First-principles data

Q: What does DFT-r2SCAN give for the (116) face of Ta-Os compound Ta₂Os [I4/mmm, #139]?
A: The workfunction is 4.14 eV.

Task: estimate the DFT-r2SCAN result for the (201) surface of L10 CoNi [P4/mmm].
Answer: workfunction 4.65 eV

Task: estimate the DFT-r2SCAN result for the (010) face of Pd-Tl compound Pd₅Tl₃ [C2/c, #15].
Answer: workfunction 4.20 eV

Q: What does DFT-r2SCAN give for the (311) face of Ta-Cr compound TaCr₂ [Fd3̄m, #227] (non-spin-polarized)?
A: The workfunction is 4.29 eV.

Task: estimate the DFT-r2SCAN result for the (112) face of Hf-Pt-Zn compound HfPt₅Zn [P4/mmm, #123].
Answer: workfunction 5.06 eV

Q: What does DFT-r2SCAN give for the (221) face of B2 ZrCo?
A: The workfunction is 3.41 eV.

Q: What does r2SCAN+rVV10 give for the (103) face of Cu-Au compound Cu₃Au₂ [I4/mmm, #139]?
A: The workfunction is 4.74 eV.

Q: What does DFT-r2SCAN give for the (0001) surface of Ti2Mo3N6 [P63/mcm]?
A: The workfunction is 3.50 eV.

Task: estimate the DFT-r2SCAN result for the (010) face of NiGeSe [Pca2₁, #29] (non-spin-polarized).
Answer: workfunction 5.31 eV

Task: estimate the r2SCAN+rVV10 result for the (015) face of Li-Ba-Sr-Bi compound Li₄Ba₂SrBi₄ [Immm, #71].
Answer: workfunction 3.76 eV

Task: estimate the DFT-r2SCAN result for the (012) face of hafnium tantalum carbide HfTa₂C₂ [Fddd, #70].
Answer: workfunction 3.64 eV

Task: estimate the DFT-r2SCAN result for the (011̄8) face of tantalum vanadium carbide TaV₂C₂ [R3̄m, #166].
Answer: workfunction 3.75 eV

Q: What does DFT-r2SCAN give for the (001) surface of Ba5Ge3 [I4/mcm]?
A: The workfunction is 3.00 eV.

Q: What does DFT-r2SCAN give for the (112) face of Sc-Ru-Ga compound ScRu₂Ga [P4/mmm, #123]?
A: The workfunction is 3.94 eV.

Task: estimate the DFT-r2SCAN result for the (001) face of W-Pt compound WPt₃ [I4/mmm, #139].
Answer: workfunction 4.54 eV

Task: estimate the DFT-r2SCAN result for the (310) face of tantalum rhenium carbide Ta₃Re₂C [P4₁32, #213].
Answer: workfunction 4.41 eV

Task: estimate the DFT-r2SCAN result for the (010) face of W-Co-In compound W₂CoIn [Cmcm, #63].
Answer: workfunction 4.17 eV

Q: What does DFT-r2SCAN give for the (110) face of niobium molybdenum oxide NbMo₂O₆ [P4₂/mnm, #136]?
A: The workfunction is 4.98 eV.

Task: estimate the DFT-r2SCAN result for the (011̄3) face of calcium zirconium oxide Ca₃Zr₄O₄ [P3̄m1, #164].
Answer: workfunction 2.39 eV

Task: estimate the DFT-r2SCAN result for the (100) face of lanthanum palladium antimonide LaPd₂Sb₂ [P4/nmm, #129].
Answer: workfunction 4.15 eV

Q: What does r2SCAN+rVV10 give for the (0001) face of cesium carbide CsC₈ [P6/mmm, #191]?
A: The workfunction is 2.12 eV.

Task: estimate the DFT-r2SCAN result for the (110) surface of ThCoSi3 [I4mm] (no spin).
Answer: workfunction 3.98 eV

Q: What does DFT-r2SCAN give for the (013) face of Nd-Ni-In compound Nd₂Ni₂In [Immm, #71] (non-spin-polarized)?
A: The workfunction is 3.24 eV.

Task: estimate the DFT-r2SCAN result for the (510) surface of PtIn [C2/m].
Answer: workfunction 4.56 eV